DFT results

Within r²SCAN, the Ru_Ta defect (10-fold site) in ditantalum silicide (space group Pnma) (1-in-16 replacement) is found to have an electronic density of states near the Fermi level (within about 0.4 eV) of 0.459 states/eV per atom. Zr3Nb2TaGe4 (space group P2/m) was studied in LAK (remark: doubtful: it includes the strain energy of another functional's geometry), where its formation energy equals -0.64 eV/atom. Within HISS, ZrMoSi (space group Pnma) is found to have an electronic density of states near the Fermi level (within about 0.4 eV) of 0.319 states/eV per atom. Within LAK, the neutral V_Ag defect in AgGaAl5 (space group P4/mmm) (28 atoms/cell) is found to have an electronic density of states near the Fermi level (within about 0.4 eV) of 0.381 states/eV per atom. Within HSE06, the Ru_Mg defect in cubic trimagnesium dinitride (1-in-24 replacement) is found to have an a-axis lattice constant of 9.932 Å and a ΔV/V (per-atom volumes) of 0.344 %. The Bi_P defect in chalcopyrite-type CuPN2 (1-in-8 replacement) was studied in HSE06, where its calculated largest energy gap near the Fermi level equals 1.608 eV and its calculated highest occupied to lowest unoccupied eigenvalue gap equals 1.608 eV. The neutral Cd_Te defect (site 4 of 4) in CdZn4SeTe4 (space group Cm) (30-atom cell, μi = μi(pure element)) was studied in SevenNet-l3i5 (machine-learned potential), where its defect formation enthalpy ΔHf equals 2.23 eV. Within r²SCAN, CaPb2SnTe4 (space group P2/m) is found to have an a-axis lattice constant of 7.924 Å, a unit-cell parameter b of 4.568 Å and a lattice parameter c of 7.927 Å. The neutral V_Mg defect (site 1 of 4) in Mg4Sn3Ge3O16 (space group P3m1) (26 atoms/cell) was studied in r²SCAN, where its total spin magnetic moment of the cell equals 2 Bohr magnetons and its largest local magnetic moment (spin contribution) equals 0.505 Bohr magnetons. The Nb_Ti defect in AlB2-type titanium diboride (space group P6/mmm) (4.17% Nb-doped) was studied in r²SCAN, where its a-axis lattice constant equals 3.029 Å, its lattice parameter c equals 3.225 Å, its average bond length at the dopant site (12 nearest neighbors) equals 2.402 Å and its ΔV/V (per-atom volumes) equals 0.355 %. The neutral P_Ga defect (site 3 of 3) in Ga3Al5N7P (space group P3m1) (48-atom cell, μi = μi(pure element)) was studied in SCAN+rVV10 (remark: doubtful: it includes the strain energy of another functional's geometry), where its defect formation enthalpy ΔHf equals 3.23 eV. Within HSE06, Sn substituting for In in Ti2InN (space group R-3m) (1 in 7) is found to have an electronic density of states near the Fermi level (within about 0.4 eV) of 0.389 states/eV per atom. Within HSE06+D3, Sc2CF2 (space group P-3m1) is found to have a calculated band gap of 1.90 eV. Within rev-vdW-DF2, a sheet of AgP2BiSe6 (space group R-3) (1 monolayer) (remark: doubtful) is found to have a CBM depth below vacuum of 4.48 eV. Cl substituting for S (3-fold site) in LiMn3S4F2 (space group P-3m1) (1 in 12) was studied in rVV10, where its a-axis lattice constant equals 3.426 Å, its lattice parameter c equals 15.85 Å, its average bond length at the dopant site (3 nearest neighbors) equals 2.503 Å and its ΔV/V (per-atom volumes) equals 0.041 %. Within r²SCAN, the neutral V_F defect (site 1 of 3) in KFeAgF6 (space group C2) (27 atoms/cell) is found to have a total spin magnetic moment of the cell of 13 Bohr magnetons and a largest local magnetic moment (spin contribution) of 4.089 Bohr magnetons. The Mg_Ga defect (site 7 of 7) in Ga7P4As3 (space group Cm) (1-in-14 replacement) was studied in r²SCAN, where its a-axis lattice constant equals 17.24 Å, its unit-cell parameter b equals 3.906 Å, its lattice parameter c equals 9.659 Å, its average bond length at the dopant site (4 nearest neighbors) equals 2.503 Å and its ΔV/V (per-atom volumes) equals 1.205 %. Within MACE-MPA-0 (machine-learned potential), the As_Ge defect (site 2 of 7) in SnGe11 (space group R3) (1-in-44 replacement) is found to have a substitutional energy of 0.06 eV. A sheet of Zr3Se4Te2 (space group C2/m) (1 monolayer) was studied in r²SCAN, where its ionisation energy equals 5.23 eV. The W_Mn defect (next to 7 Al and 5 Mn) in gamma2-Mn5Al8 (space group R3m) (1-in-10 replacement) was studied in PBEsol, where its substitutional energy equals 0.66 eV. Measurements on Ni (Fm-3m) find a mean surface energy of 2.28 J/m² (crystal-vapor). The (111) surface of Ni (space group Fm-3m) (10.0 Å film) was studied in MEAM (force field), where its surface energy γ equals 1.63 J/m². Within PBEsol, AuAg3In8 (space group Pm-3m) is found to have a V/N of 23.5 Å³/atom. Within MS-B86bl, a (0 0 1) slab of PtBiS (space group P2_13) (thickness t = 12.6 Å) is found to have a work function Φ of 4.41 eV. MgNi2IrO6 (space group R3) was studied in BEEF-vdW (remark: doubtful: the moment doesn't fit the electron count, so bands are partly filled on this k-mesh), where its largest local magnetic moment (spin contribution) equals 1.117 Bohr magnetons. Within PBEsol+DMFT, diiron silicide (space group P-3m1) is found to have a largest long-lived d-shell local moment in the paramagnetic state of 2.317 Bohr magnetons and a maximum instantaneous local moment of a d shell of 2.585 Bohr magnetons. Within r²SCAN, Ni6BSn2 (space group Fm-3m) is found to have an a-axis lattice constant of 7.550 Å, a ρ of 9.267 g cm⁻³, an average nearest-neighbour interatomic distance of 2.102 Å and a shortest interatomic distance d_min of 1.940 Å. Within r²SCAN, the Ni_Ge defect in Hf2Ge (space group I4/mcm) (1-in-8 replacement) is found to have a substitutional energy of 1.63 eV. The neutral S_P defect in a sheet of AlPSiS (48 atoms/cell) was studied in r²SCAN (remark: doubtful: the cell's symmetry or starting geometry may have kept it from a lower structure), where its work function Φ equals 4.38 eV. Within optB88-vdW, the neutral Rh_Na defect (site 2 of 2) in Na2LiRhCl6 (space group R3) (30-atom cell, μi = μi(pure element)) (remark: doubtful: it includes the strain energy of another functional's geometry) is found to have a defect formation enthalpy ΔHf of 4.63 eV. Within HSE06, a (0 0 1) slab of LaO3 (space group Cmcm) (thickness t = 4.2 Å) is found to have a calculated smallest direct gap of 2.558 eV. The Ga_In defect in BaCu2In (space group R-3m) (1-in-8 replacement) was studied in PBEsol, where its electronic density of states near the Fermi level (within about 0.4 eV) equals 0.543 states/eV per atom. As measured, NiAl3 (Pnma) has a formation enthalpy of -150.6 kJ/mol. D011 nickel trialuminide was studied in SevenNet-0 (machine-learned potential), where its formation energy equals -0.42 eV/atom.